Calculated properties

According to r²SCAN, hexagonal ZnMoN₂(11-20) surface (space group P6₃mc) (film 5.8 angstroms in thickness) has an average nearest-neighbor distance of 1.928 Å, a separation of the film's two opposite outermost atomic planes of 4.410 Å and a shortest interatomic distance of 1.837 Å.